| formula | space group | case | theory | result |
|---|---|---|---|---|
| Pb$_{3}$CdSeTe$_{3}$ | Amm2, orthorhombic | shear strain of +1.2% between the [010] and [100] directions | PET-MAD-S 1.6 (machine-learned potential) | strain energy 0.159 meV per atom; τ$_{shear}$ 0.129 GPa |
| GeBiGaTe4 | R3m | +2% biaxial strain in the (0001) plane | rev-vdW-DF2 | volume 30.1 Å³ per atom |
| ZnAl | Fd-3m, cubic | - | PET-OMat-S (machine-learned potential) | volume 16.5 Å³ per atom |
| TaMo | R-3m, rhombohedral | - | DFT-PBEsol | density of states within about 0.2 eV of the Fermi energy 0.965 states/eV per atom |